DFT results

## Cu₃NiTi₄ [Pmm2, #25]
r²SCAN results
volume: 13.9 Å³/atom